First-principles data

At the hybrid DFT (HSE06) level, Ta2Cr2C3 [C2/m, No. 12] (+2% biaxial strain in the (010) plane) shows a density of electronic states g(E) within roughly 0.2 eV on either side of the Fermi level of 0.275 states/eV per atom, a strain energy per atom of 15.49 meV per atom and an average of the two in-plane principal stresses (tension taken as positive) of 11.22 GPa. At the hybrid DFT (HSE06) level, Mn [R-3m] (-1% biaxial strain in the (0001) plane) shows a density of electronic states g(E) within roughly 0.2 eV on either side of the Fermi level of 0.832 states/eV per atom, an average vF of 3.678 10⁵ m/s, a strain energy per atom of 4.838 meV per atom and an average of the two in-plane principal stresses (tension taken as positive) of -7.618 GPa. At the r2SCAN-L level, Ru2Mo [P6_3/mmc, No. 194] shows a density of electronic states g(E) within roughly 0.2 eV on either side of the Fermi level of 0.963 states/eV per atom. At the DFT (r2SCAN) level, SnGe3 [R3m] (+1.5% biaxial strain in the (0001) plane) shows a density of electronic states g(E) within roughly 0.2 eV on either side of the Fermi level of 0.050 states/eV per atom, a strain energy per atom of 4.470 meV per atom and an average of the two in-plane principal stresses (tension taken as positive) of 2.000 GPa. According to DFT (LDA), PbSnGe2Te6 [P312, No. 149] (-0.5% biaxial strain in the (0001) plane) has a density of electronic states g(E) within roughly 0.2 eV on either side of the Fermi level of 0.368 states/eV per atom, a strain energy per atom of 0.290 meV per atom and an average of the two in-plane principal stresses (tension taken as positive) of -0.345 GPa. According to hybrid DFT (HSE06), VSb2 (vanadium diantimonide) [I4/mcm, No. 140] has a density of electronic states g(E) within roughly 0.2 eV on either side of the Fermi level of 0.447 states/eV per atom. At the DFT-PBEsol level, HfZrAl2 [Amm2] shows a density of electronic states g(E) within roughly 0.2 eV on either side of the Fermi level of 0.659 states/eV per atom, an average vF of 4.236 10⁵ m/s, a Voigt–Reuss–Hill shear modulus of 73.96 GPa, a Hill-averaged Young's modulus of 183.6 GPa, a polarization-averaged intraband plasma energy of 4.475 eV and a mean ρ0 × λ over crystal directions of 12.70 10⁻¹⁶ Ω m². At the rev-vdW-DF2 level, Sn3S2SeTe3 [R3, No. 146] (remark: doubtful: it relaxed to a cell whose proportions differ from the given one's by over 8%) shows a density of electronic states g(E) within roughly 0.2 eV on either side of the Fermi level of 0.426 states/eV per atom, a Voigt–Reuss–Hill shear modulus of 9.73 GPa, a Hill-averaged Young's modulus of 26.76 GPa, a single-crystal elastic constant C11 of 76.84 GPa, a single-crystal elastic constant C12 of 31.61 GPa and a single-crystal elastic constant C13 of 34.05 GPa. At the hybrid DFT (HSE06) level, AlNi2Zr [P6_3/mmc, No. 194] shows a density of electronic states g(E) within roughly 0.2 eV on either side of the Fermi level of 0.541 states/eV per atom. According to SG4, LiRhCa2N [P4/mmm, No. 123] (on the lattice of Ca2RhAgN) has a density of electronic states g(E) within roughly 0.2 eV on either side of the Fermi level of 0.511 states/eV per atom. At the BEEF-vdW level, SnTi3 [Pm-3m, No. 221] (+0.8% biaxial strain in the (001) plane) shows a density of electronic states g(E) within roughly 0.2 eV on either side of the Fermi level of 1.537 states/eV per atom, an average vF of 1.900 10⁵ m/s, a strain energy per atom of 0.302 meV per atom and an average of the two in-plane principal stresses (tension taken as positive) of 0.275 GPa. At the HSE12 level, NbRu2 [Fd-3m] shows a density of electronic states g(E) within roughly 0.2 eV on either side of the Fermi level of 0.911 states/eV per atom, a Voigt–Reuss–Hill shear modulus of 104.6 GPa, a Hill-averaged Young's modulus of 281.2 GPa, a single-crystal elastic constant C11 of 412.3 GPa, a single-crystal elastic constant C12 of 243.0 GPa and a single-crystal elastic constant C44 of 120.6 GPa. At the DFT-PBEsol level, CuLaSi [P6_3/mmc, No. 194] shows a density of electronic states g(E) within roughly 0.2 eV on either side of the Fermi level of 0.550 states/eV per atom. At the DFT-PBEsol level, Ir3Cr [Pm-3m, No. 221] (+2% uniaxial strain along [111]) shows a density of electronic states g(E) within roughly 0.2 eV on either side of the Fermi level of 0.725 states/eV per atom, an average vF of 5.545 10⁵ m/s, a spin polarisation in the vicinity of the Fermi level of 40.97 %, a largest local spin magnetic moment μ_spin of 1.675 μB, a strain energy per atom of 11.12 meV per atom and an applied uniaxial stress (σ > 0 for tension) of 12.91 GPa. At the DFT-PBEsol level, Ti6C [Cmmm, No. 65] shows a density of electronic states g(E) within roughly 0.2 eV on either side of the Fermi level of 0.789 states/eV per atom. According to revTPSS, NbZrN2 [P4/mmm, No. 123] (+1.12% shear strain between [110] and [001]) has a density of electronic states g(E) within roughly 0.2 eV on either side of the Fermi level of 0.446 states/eV per atom, an average vF of 8.348 10⁵ m/s, a strain energy per atom of 0.418 meV per atom and a shear component of the stress tensor of 1.081 GPa.